RPBE//rev-vdW-DF2 gives surface decomposition of SiH3N(CH3)2* to SiH2N(CH3)2* + H* on the Si termination of NiSi2(111) (remark: not checked against measurements) a Δ_rE for separately adsorbed species of -0.47 eV.
HSE06 on r2SCAN geometries predicts that an O atom (bonded to 2 Ga and 1 Zn at 1.84 to 2.04 Å) in a-InGaZnO4 (low density, 4.75 g/cc) (sample 2, generated by quenching, no defect introduced) (remark: such values missed their lab check; a learned potential made the glass) has a ¹⁷O C_Q of 5.49 MHz.
rev-vdW-DF2 predicts that the band of the bend of OH bonded to Si (one mode per cell) at the reacting site after the step O-H* + InMe3 → O-InMe2* + CH4 on α-cristobalite SiO2(101) with 4.9 single silanols per nm² (1.6 nm² cell) (remark: such values missed their lab check in r2SCAN+rVV10; the product may have lower forms) has a harmonic wavenumber of 1067 1/cm.
transition-state theory on HSE06-D3(BJ)//r2SCAN+rVV10 gives the reaction [C6H6N]* + MoCl5 → Cl* + [C6H6N]MoCl4 at a full inhibitor layer of aniline (bound by aniline + OH* → C6H6N* + H2O; 2.7 per nm²) on a-TiO2 (4.1 OH/nm²) (lateral cell area 1.46 nm², under 10 Pa of gas) (remark: not checked against measurements; in the adsorbed product the ligand only bridges to the surface; one patch of a glass that a learned potential made; with estimated vibrations) a lg(k_des/s⁻¹) for gaseous product desorption, T = 400 °C of 12.4.
CCSD(T) with measured sublimation enthalpies predicts that the reaction RuF5(gas) + 5/2 CH3CH(CH3)OH(gas) ⟶ Ru(solid) + 5/2 CH3C(CH3)O(gas) + 5 HF(gas) has a change in enthalpy on reaction, ΔH, at 298 K of -4.59 eV.
optB88-vdW//rev-vdW-DF2 gives the surface reaction Al(N(CH3)2)3Cl(ads) → Al(N(CH3)2)3(ads) + Cl(ads) on RhAl(110) with mixed Al/Rh termination (remark: this method puts whole depositions too far uphill) a Δ_rE for separately adsorbed species of -0.21 eV.
r2SCAN+rVV10//rev-vdW-DF2 predicts that c-BBB/Ir(211) (remark: the same calculation in rev-vdW-DF2 missed its lab check; some starts fell apart, so it may be short-lived) has an E_form using BH3 gas and H2 gas as references of -4.17 eV.
HSE06 on r2SCAN geometries gives interstitial O at the 90° Shockley partial in Si (space group Fd-3m) (Burgers vector 1/6⟨112⟩, line along ⟨110⟩, glide plane (111), core structure: glide set, with the double-period reconstruction, one defect per 15.4 Å of line) (remark: not checked against measurements) an equilibrium charge state q at the dislocation core for E_F = E_VBM + E_g/2 of 0.00 e and a lowest-formation-energy charge state in the bulk crystal, E_F at midgap of 0.00 e.
DD-r2SCAN gives a strontium-on-hafnium substitution in baddeleyite-type HfO2 (N↑ − N↓ equivalent to 0 μB at q = 0 and 1 μB at q = -1, higher-lying local minimum at q = 0) (remark: one charge is never the lowest (negative U)) a ΔQ (0/-1) of 5.08 amu^½ Å and a maximum ionic displacement between the 0 and -1 charge states of 0.55 Å.
r2SCAN+rVV10 gives the band of the O-H stretch of weakly hydrogen-bonded OH bonded to Ge (2 modes per cell) at the reacting site after the step O-H* + SiMe3(NMe2) → O-SiMe3* + HNMe2 on dimerized Ge(100)-(2×1) slab with one Ge–OH and one Ge–H bond per dimer (all Ge–OH on the same side of the row) (cell area 1.3 nm²) (remark: the product may have lower forms) a lower end of the band's harmonic frequency range of 3658 1/cm and a harmonic frequency ω of the band's highest-frequency mode of 3683 1/cm.
RPBE gives C solute at the 52.2° asymmetric Σ75 (3 -4 0)/(2 -11 10) boundary in RuAl (CsCl structure) (minimum-energy arrangement found, solute density 4.5 atoms nm⁻²) (remark: not checked against measurements; the solute changed the boundary's structure; a lower structure may exist) a mean energy of segregation per solute atom from its most stable position in bulk RuAl (negative if exothermic) of -1.16 eV.
DFT (PBEsol) predicts that charge-compensated Al/Sc co-doped polar orthorhombic Hf0.5Zr0.5O2 (Pca2_1) with Al on 3.12% and Sc on 3.12% of cation sites and vacancies on 1.56% of O sites (stress-free, one Hf15Zr15AlScO63 SQS, monodomain, 1 = long axis, 3 = polarization direction with fluorite as the nonpolar reference) (remark: not checked against measurements) has a C44 of 78 GPa, a C55 of 74 GPa and a C66 of 111 GPa.
PBEsol on r2SCAN+rVV10 geometries gives a free-standing (-111) film of 6 cation layers cut from monoclinic (P21/c) ZrO2 (bare, doped with 2 N for O and 1 O vacancy per 44 Å² cell, dopants in the outermost cation layer) (remark: not checked against measurements) a dopant solution energy referenced to NH3 (taken up) and H2O (released) of 2.406 eV per N and a vacuum-level offset of the doped film minus that of the undoped film (dopant-side face relative to the opposite face) of -0.83 eV.
r2SCAN+rVV10//rev-vdW-DF2 predicts that the reaction Ta(CH3)* + H* → Ta* + CH4* on N-terminated ε-TaN(10-11) (remark: this method puts whole depositions too far uphill) has a Δ_rE for separately adsorbed species of 1.44 eV.
a collision-limit estimate on PBE0-D3(BJ) gives the gas-phase reaction Mn(dmae)2 → Mn(dmae) + dmae (dmae: 2-dimethylaminoethoxo) (remark: not checked against measurements; the functionals disagree widely) an upper bound on log10(k∞/s⁻¹) at 200 °C of -23.2, an upper bound on log10(k∞/s⁻¹) at 300 °C of -15.5 and an upper bound on log10(k∞/s⁻¹) at 400 °C of -10.0.
ωB97M-V/C-PCM//B3LYP-D4 gives the aqueous cleavage of the Si-O bond of Si(OH)3-OSi(OH)3 (a cluster model of SiO2) by water (4 further explicit waters, in pure water, associative path) (remark: this method missed its lab check) a free energy of the pre-reaction complex with respect to the isolated reactants at 25 °C of 2.7 kJ mol⁻¹, a G(adduct intermediate) − G(separated reactants) at 25 °C of 89.0 kJ mol⁻¹ and a G(product complex) − G(separated reactants) at 25 °C of 24.6 kJ mol⁻¹.
PBEsol on HSE06 geometries predicts that a vacant silicon site in sinoite (Si2N2O) (charge -1, spin 1/2, about C1 symmetry, nucleus: O with 2 Si at 1.63 Å, 2.59 Å from the atom with the most spin) (remark: this charge is never the stable one) has an isotropic ¹⁷O hyperfine constant A_iso of -4.96 MHz, a uniaxial hyperfine constant b of the oxygen-17 nucleus (A∥ = a + 2b) of -9.87 MHz, a quadrupolar coupling constant χ of oxygen-17 of -4.84 MHz and a site spin magnetisation (Voronoi-cell integration) of 0.057 electrons.
harmonic transition-state theory on rev-vdW-DF2 predicts that cyclo[CCH2CH2CH(O)CHCH2CH2CH]* + * → cyclo[CCH(O)CH2CH2CCHCH2CH2]* + H* over Rh(111) (remark: this method missed its lab check on barriers) has a log10(k_f/s⁻¹) at 200 °C of 12.0, a log10(k_f/s⁻¹) at 300 °C of 12.2, a log10(k_f/s⁻¹) at 400 °C of 12.4 and a lg(k_rev/s⁻¹) at 300 °C, site-normalised, unit coverages of 7.8.
DFT (r2SCAN) predicts that C segregated at the Σ5 (210)[001] symmetric tilt grain boundary in bcc Mo (one segregated atom for every 0.89 nm² of boundary) (remark: only its sign was checked against measurements) has a Rice-Wang change in work of separation per solute atom, solute left in its as-cleaved position (negative if embrittling) of 0.10 eV and a change in work of separation per unit area (solute left in its as-cleaved position) of 0.02 J m⁻².
ωB97M-V//ωB97X-D3(BJ) gives gaseous Mo(OMe)4 (name: tetramethoxomolybdenum) (remark: a ground state's spin is unsure) a multiplicity of the most stable spin state of 1.
PBEsol on r2SCAN geometries gives dissolved Si in TiB2 (space group P6/mmm) (rich limits set by the pure elements or spontaneous vacancies, ignoring other compounds) (remark: the same calculation in r2SCAN missed its lab check; may not be converged with the cell's size; this route is in doubt) a Q (V_Ti mechanism, equilibrium, Ti-rich, from the most stable site) of 14.58 eV and an activation energy for Ti-vacancy-mediated diffusion at equilibrium under B-rich conditions, referenced to the most stable site of 6.64 eV.
DD-RSH-CAM predicts that a chromium-on-tantalum substitution in B-Ta2O5 (remark: this method missed its lab check on levels) has a 0–0 transition energy for electron capture starting from charge state -1 of 3.29 eV, a Franck-Condon shift d_FC for capture of an electron by a center of charge -1 of 1.84 eV, a mean phonon energy E_ph for capture of an electron by the -1 charge state of 49 meV, a Huang–Rhys factor (lower bound) for electron capture in the -1 charge state of 37.8, a classical barrier for nonradiative electron capture in the -1 charge state of 0.28 eV and a PL band maximum ħω_max for radiative capture of a CBM electron in charge state -1 of 1.45 eV.
ωB97X-D3(BJ) gives gaseous BCl2(NH3)⁻ (singlet, in loosely held pieces, anion of: amminedichloroboron) a Hirshfeld atomic charge of B of -0.31 e and a Hirshfeld (stockholder) charge of each Cl atom of -0.31 e.
HSE06 on r2SCAN geometries gives an In atom (bonded to 6 O; 3.86 Å from the defect) at interstitial H (charge -1; as H on metal; nearest metals In at 1.8 Å, Zn at 2.2 Å, Zn at 2.9 Å, Zn at 2.9 Å and Ga at 3.1 Å) in amorphous In-Ga-Zn oxide (In:Ga:Zn = 1:3:2) (remark: such values missed their lab check, which had only other elements; a learned potential made the glass; usually not the lowest form at this charge; includes a lasting rearrangement of the glass; the sign means little, as η is near 1) a ¹¹⁵In nuclear quadrupole coupling constant (C_Q) of -169 MHz.